First-principles data

PBEsol gives a Ga atom occupying a Ge lattice site in GeSiO₄ (space group P-42₁m) (substitution level 1/4) a lattice constant a of 4.317 Å, a unit-cell parameter c of 5.608 Å, an average distance from the dopant site to its 6 nearest neighbors of 1.938 Å and a relative change in volume per atom of 1.034 %.
PBEsol predicts that anatase-type IrO₂ has a lattice constant a of 3.880 Å, a unit-cell parameter c of 9.604 Å, a density of 10.30 g/cc, a nearest-neighbor distance averaged over all atoms of 1.977 Å and a shortest nearest-neighbor distance of 1.977 Å. Experiment gives IrO2 (P42/mnm) a density of 11.7 g/cm³.
PBEsol gives Li₃Cd (space group Fm-3m) a lattice constant a of 6.583 Å, a density of 3.102 g/cc, a nearest-neighbor distance averaged over all atoms of 2.851 Å and a shortest nearest-neighbor distance of 2.851 Å.
r2SCAN predicts that TaWN₂ (space group Pmm2) has a lattice constant a of 2.881 Å, a unit cell dimension b of 8.699 Å and a unit-cell parameter c of 5.011 Å.
rev-vdW-DF2 predicts that a Cr atom occupying a Pt lattice site in TaPtSe₄ (space group P-3m1) (substitution level 1/4) has a lattice constant a of 3.573 Å, a unit-cell parameter c of 11.83 Å, an average distance from the dopant site to its 6 nearest neighbors of 2.495 Å and a relative change in volume per atom of -1.706 %.
PBEsol predicts that SnSi₃C₄ (space group P3m1) has a lattice constant a of 3.200 Å, a unit-cell parameter c of 10.55 Å, a density of 4.455 g/cc, a nearest-neighbor distance averaged over all atoms of 1.911 Å and a shortest nearest-neighbor distance of 1.856 Å.
PBE+D3(BJ) predicts that NbW₂MoSe₈ (space group Pmm2) has a lattice constant a of 3.318 Å, a unit cell dimension b of 12.63 Å and a unit-cell parameter c of 5.748 Å.
PBE predicts that an Al atom occupying a Sc lattice site (site 3 of 3) in YScN₂ (space group P3m1) (substitution level 1/9) has a lattice constant a of 3.326 Å, a unit-cell parameter c of 16.25 Å, an average distance from the dopant site to its 6 nearest neighbors of 2.247 Å and a relative change in volume per atom of -1.131 %.